DFT results

At the r2SCAN level, rhombohedral Sb in R3̄m ((101̄0) in-plane biaxial strain of -2.25%) shows a ħω_p (directional average) of 2.385 eV, a ⟨ρλ⟩ (orientational average) of 90.62 10⁻¹⁶ Ω m², an E_strain of 5.829 meV per atom and an average in-plane stress (tensile positive) of -1.293 GPa.
According to PBEsol, ScAuGe in P63mc (at 5 GPa) has a ħω_p (directional average) of 1.679 eV, an intraband plasma frequency ωp (E ∥ ab) of 1.845 eV, a ħω_p,c of 1.284 eV, a ⟨ρλ⟩ (orientational average) of 62.26 10⁻¹⁶ Ω m² and a ρ0λ within the basal plane of 63.54 10⁻¹⁶ Ω m².
At the r2SCAN level, Nb₂B (niobium boride) in P3̄m1 shows a ħω_p (directional average) of 4.738 eV, an intraband plasma frequency ωp (E ∥ ab) of 5.166 eV, a ħω_p,c of 3.737 eV, a ⟨ρλ⟩ (orientational average) of 9.807 10⁻¹⁶ Ω m², a ρ0λ within the basal plane of 8.446 10⁻¹⁶ Ω m² and a ρλ along the c-axis of 14.47 10⁻¹⁶ Ω m².